Computed values

| Formula | Symmetry | Method | Result |
|---|---|---|---|
| TlSmSe2 (thallium samarium selenide) | R-3m, no. 166 | r2SCAN+rVV10 | electric field gradient (EFG) V_zz at thallium nuclei -5.39 ×10²¹ V/m²; asymmetry parameter η of the Tl EFG tensor 0.00; electric field gradient (EFG) V_zz at selenium nuclei 2.38 ×10²¹ V/m²; asymmetry parameter η of the Se EFG tensor 0.00 |
| TlSe-type InGaTe2 | I4/mcm | r2SCAN+rVV10 | In 5s PDOS at E_F (states/eV/In atom) 0.033; In 5p PDOS at E_F (states/eV/In atom) 0.065; Ga 4s PDOS at E_F (states/eV/Ga atom) 0.009; Ga 4p PDOS at E_F (states/eV/Ga atom) 0.004; Te 5s PDOS at E_F (states/eV/Te atom) 0.006; Te 5p PDOS at E_F (states/eV/Te atom) 0.034 |